Q: What does LDA give for a bromine substitutional on selenium (site 3 of 4) in trigonal W2SSe2Te (space group P3m1, No. 156) (doped with 25% bromine) (remark: doubtful)?
A: The net magnetic moment of the simulation cell (spin only) is 0.001 Bohr magnetons and the maximum site-projected spin moment is 0.000 Bohr magnetons.

Task: estimate the MACE-MPA-0 (machine-learned potential) result for GaVC2 (space group P63mc).
Answer: formation energy per atom 0.3 eV/atom

Task: estimate the PBE result for the (11-20) facet of trigonal TaWN2 (space group P3m1, No. 156) (film thickness 9.1 Å).
Answer: workfunction 4.2 eV

Task: estimate the PBE result for a titanium substitutional on hafnium in cubic BaHfAl4 (space group F-43m, No. 216) (substitution level 1/4) (remark: doubtful).
Answer: DOS within ~0.4 eV of EF 0.604 states/eV per atom, net magnetic moment of the simulation cell (spin only) 2.353 Bohr magnetons and maximum site-projected spin moment 1.040 Bohr magnetons

Q: What does LDA give for the (1 0 1) facet of tetragonal TiSb2 (space group I4/mcm, No. 140) (film thickness 4.3 Å) (remark: doubtful: it includes the strain energy of another functional's geometry)?
A: The E_surf is 1.2 J/m².

Q: What does r²SCAN+D3(BJ) give for monoclinic Bi2Sb4Se6Te3 (space group C2/m, No. 12)?
A: The mean layer spacing is 9.873 angstrom.

Task: estimate the PBE result for the (1 1 0) facet of tetragonal YInN2 (space group P4/mmm, No. 123) (film thickness 9.6 Å).
Answer: E_surf 0.8 J/m²

Q: What does PBEsol give for the (1 1 0) facet of zinc-blende GaBi (space group F-43m, No. 216) (film thickness 11.2 Å)?
A: The E_surf is 0.4 J/m².